First-principles data

Calculations on an N atom (in C6H17N2Si; bonded to 2 C and Si, and to Si of the surface; N-C 1.49 to 1.50 Å, N-Si 2.14 Å, N-surface Si 1.80 Å) of reacted SiMe2(NMe2)2 (split into C6H17N2Si (on N and Si) and H (on N)) on bare β-Si3N4(0001) (coverage 0.67 per nm²) with PBEsol ΔSCF on r²SCAN+rVV10 geometries (remark: its lab check passed, but had no case like this; the surface is metastable, as it has a lower form; other products may be lower) yield a N 1s BE (vs. E_vac of the adsorbate-free surface, one-point calibration to experiment) of 405.25 eV and a N 1s core-level shift with respect to the substrate line of 2.44 eV.
With LAK + Landauer transport, we obtain for Zn at the Σ5 (310)[001] symmetric tilt grain boundary in bcc Mo (substitutional (Mo replaced), solute loading 3.19 atoms per nm²) (remark: the same calculation in r2SCAN missed its lab check on pure metals' clean boundaries; may not be converged) a ΔRA relative to the clean boundary of 0.274 fΩ m², an area-specific resistance of 0.978 fΩ m², a R̄ of 53.6 % and a Landauer conductance per unit cross-sectional area of 0.5487 ×10¹⁵ S/m².
Calculations on gaseous ZnMe(nBu) (name: butyl(methyl)zinc) with binary-encounter-Bethe (BEB) theory on Hartree-Fock orbitals with an ωB97M-V threshold (remark: this method missed its lab check) yield a maximum total EI cross section of 16.7 Å².
With rev-vdW-DF2, we obtain for PF* → F* + P*, MoSi2(110) (tetragonal polymorph), Mo/Si-terminated (remark: the saddle is mainly another motion than the bond's breaking) a length of the breaking F-P bond in the transition state of 1.72 Å, an absolute value of the transition-state imaginary frequency, frozen slab of 95 cm^-1, a net charge on the adsorbate at the saddle point (Bader partitioning) of -0.98 e and a ΔZPE‡ (forward) of -0.01 eV.